First-principles data

compound  symmetry  system  theory  remark  result
rhombohedral Li2AgGe  R-3m  r2SCAN lattice parameters and atomic positions  PBEsol + Boltzmann transport with a constant relaxation time  the same calculation in r2SCAN missed its lab check on Hall coefficients for a constant mean free path; so anisotropic that a polycrystal's value can lie far from the mean  ordinary low-field Hall coefficient RH for B ∥ a at 295 K (negative for electrons) 0.254 ×10⁻¹⁰ m³/C; ordinary part of the weak-field Hall coefficient at 295 K for H//c (RH < 0 if electron-like) 3.77 ×10⁻¹⁰ m³/C; direction-averaged ordinary low-field Hall coefficient RH at 295 K (negative for electrons) 1.43 ×10⁻¹⁰ m³/C
LaRu2P2  I4/mmm  r2SCAN structure  PBEsol + Boltzmann transport with a constant mean free path  the same calculation in r2SCAN missed its lab check  ordinary low-field Hall coefficient RH for B ∥ a at 295 K (negative for electrons) 1.06 ×10⁻¹⁰ m³/C; ordinary part of the weak-field Hall coefficient at 295 K for H//c (RH < 0 if electron-like) -2.55 ×10⁻¹⁰ m³/C; direction-averaged ordinary low-field Hall coefficient RH at 295 K (negative for electrons) -0.146 ×10⁻¹⁰ m³/C
tetragonal V8N  P4_2/mnm  r2SCAN lattice parameters and atomic positions  HSE06 + Boltzmann transport with a constant relaxation time  the same calculation in r2SCAN missed its lab check on Hall coefficients for a constant mean free path; so anisotropic that a polycrystal's value can lie far from the mean  ordinary low-field Hall coefficient RH for B ∥ a at 295 K (negative for electrons) 1.09 ×10⁻¹⁰ m³/C; ordinary part of the weak-field Hall coefficient at 295 K for H//c (RH < 0 if electron-like) 1.89 ×10⁻¹⁰ m³/C; direction-averaged ordinary low-field Hall coefficient RH at 295 K (negative for electrons) 1.36 ×10⁻¹⁰ m³/C
tetragonal Ca5Ge3  I4/mcm  r2SCAN lattice parameters and atomic positions  HSE06 + Boltzmann transport with a constant mean free path  the same calculation in r2SCAN missed its lab check; the structure isn't fully relaxed; its Fermi surface is small, so slight doping could change this greatly; a component's sign depends on the scattering that is assumed  ordinary low-field Hall coefficient RH for B ∥ a at 295 K (negative for electrons) 45.0 ×10⁻¹⁰ m³/C; ordinary part of the weak-field Hall coefficient at 295 K for H//c (RH < 0 if electron-like) -127 ×10⁻¹⁰ m³/C; direction-averaged ordinary low-field Hall coefficient RH at 295 K (negative for electrons) -12.5 ×10⁻¹⁰ m³/C
B2 LuMg  Pm-3m  r2SCAN lattice parameters and atomic positions  LAK + Boltzmann transport with a constant relaxation time  the same calculation in r2SCAN missed its lab check on Hall coefficients for a constant mean free path; the mean Hall coefficient's sign depends on the scattering that is assumed  low-field ordinary Hall constant at 295 K (positive if hole-like) -0.676 ×10⁻¹⁰ m³/C
tetragonal RbCu4S3  P4/mmm  r2SCAN lattice parameters and atomic positions  r²SCAN + SOC + Boltzmann transport with a constant relaxation time  the same calculation in r2SCAN missed its lab check on Hall coefficients for a constant mean free path; so anisotropic that a polycrystal's value can lie far from the mean  ordinary low-field Hall coefficient RH for B ∥ a at 295 K (negative for electrons) 7.96 ×10⁻¹⁰ m³/C; ordinary part of the weak-field Hall coefficient at 295 K for H//c (RH < 0 if electron-like) 4.35 ×10⁻¹⁰ m³/C; direction-averaged ordinary low-field Hall coefficient RH at 295 K (negative for electrons) 6.75 ×10⁻¹⁰ m³/C
cubic Li2PdSb  F-43m  r2SCAN lattice parameters and atomic positions  r²SCAN + SOC + Boltzmann transport with a constant mean free path  the same calculation in r2SCAN missed its lab check  low-field ordinary Hall constant at 295 K (positive if hole-like) 2.65 ×10⁻¹⁰ m³/C
orthorhombic Sr3Rh8B6  Fmmm  structure optimized with r2SCAN, axes chosen so that c > b > a  PBEsol + Boltzmann transport with a constant relaxation time  the same calculation in r2SCAN missed its lab check on Hall coefficients for a constant mean free path  ordinary low-field Hall coefficient RH for B ∥ a at 295 K (negative for electrons) 5.26 ×10⁻¹⁰ m³/C; ordinary Hall effect (OHE) coefficient in a weak b-axis magnetic field at 295 K (negative for electrons) 2.36 ×10⁻¹⁰ m³/C; ordinary part of the weak-field Hall coefficient at 295 K for H//c (RH < 0 if electron-like) 6.41 ×10⁻¹⁰ m³/C; direction-averaged ordinary low-field Hall coefficient RH at 295 K (negative for electrons) 4.68 ×10⁻¹⁰ m³/C
orthorhombic TiIrGe  Pnma  structure optimized with r2SCAN, axes chosen so that c > a > b  LAK + Boltzmann transport with a constant mean free path  the same calculation in r2SCAN missed its lab check  ordinary low-field Hall coefficient RH for B ∥ a at 295 K (negative for electrons) -1.47 ×10⁻¹⁰ m³/C; ordinary Hall effect (OHE) coefficient in a weak b-axis magnetic field at 295 K (negative for electrons) 0.613 ×10⁻¹⁰ m³/C; ordinary part of the weak-field Hall coefficient at 295 K for H//c (RH < 0 if electron-like) -0.677 ×10⁻¹⁰ m³/C; direction-averaged ordinary low-field Hall coefficient RH at 295 K (negative for electrons) -0.512 ×10⁻¹⁰ m³/C
hexagonal Lu2Ni12P7  P-6  r2SCAN lattice parameters and atomic positions  PBEsol + Boltzmann transport with a constant mean free path  the same calculation in r2SCAN missed its lab check; a component's sign depends on the scattering that is assumed; so anisotropic that a polycrystal's value can lie far from the mean  ordinary low-field Hall coefficient RH for B ∥ a at 295 K (negative for electrons) -0.949 ×10⁻¹⁰ m³/C; ordinary part of the weak-field Hall coefficient at 295 K for H//c (RH < 0 if electron-like) 7.24 ×10⁻¹⁰ m³/C; direction-averaged ordinary low-field Hall coefficient RH at 295 K (negative for electrons) 1.78 ×10⁻¹⁰ m³/C
Li2AgAl  F-43m  r2SCAN structure  HSE06 + Boltzmann transport with a constant mean free path  the same calculation in r2SCAN missed its lab check  low-field ordinary Hall constant at 295 K (positive if hole-like) 0.616 ×10⁻¹⁰ m³/C
tetragonal Pt5AgP  P4/mmm  r2SCAN lattice parameters and atomic positions  LAK + Boltzmann transport with a constant relaxation time  the same calculation in r2SCAN missed its lab check on Hall coefficients for a constant mean free path; the lattice has imaginary phonons at 295 K in one or more functionals; the mean Hall coefficient's sign depends on the scattering that is assumed  ordinary low-field Hall coefficient RH for B ∥ a at 295 K (negative for electrons) -0.991 ×10⁻¹⁰ m³/C; ordinary part of the weak-field Hall coefficient at 295 K for H//c (RH < 0 if electron-like) -1.12 ×10⁻¹⁰ m³/C; direction-averaged ordinary low-field Hall coefficient RH at 295 K (negative for electrons) -1.03 ×10⁻¹⁰ m³/C